Calculated properties

crystal	space group	system	functional	remark	result
ScFe2VN	#123	-	HSE06	-	mean density of states in a window of roughly ±0.4 eV centred on EF 0.377 states/eV per atom; spin polarization P close to the Fermi level -26.38 %; largest single-site spin moment (m_max) 2.748 μB
PbIrNb	#216	-	LDA	-	volume 19.8 A^3/atom
VBaAsO6	#149	-	PBEsol+U	-	one-third of the trace of the high-frequency dielectric tensor 4.571; long-wavelength index of refraction (isotropic average) 2.138
PdLaAs	#216	fixed LaPdSb cell	HSE06	-	computed direct band gap 0.836 eV
Mn2V	#139	-	HSE12+SOC	without LO-TO splitting	highest-frequency Γ mode without LO–TO splitting 393 cm-1
Zn2La2PSbO2	#99	+3% strain along [100], no Poisson relaxation	sX-LDA	-	computed band-gap energy 0.44 eV
ZnRu3	#187	-	MACE-MPA-0 (machine-learned potential)	-	lowest optical phonon frequency at Γ (imaginary shown as negative) 103.6 cm-1
ZnAg2SiSeS3	#1	-	GGA-PBEsol	doubtful	hole effective mass mh* harmonically averaged over directions 0.864 mₑ